DFT results

| Crystal | System | Theory | Remark | C_Q (e²qQ/h) of ¹⁷O [MHz] |
|---|---|---|---|---|
| melt-quenched amorphous InGaZnO$_{4}$ (quench rate 3 K/ps) | O atom (bonded to 1 In and 2 Ga at 1.85 to 2.19 Å) (the lower in coupling of 2 such), pristine, quenched model 5 | r2SCAN with semicore states | such values missed their lab check; a learned potential made the glass | 5.43 |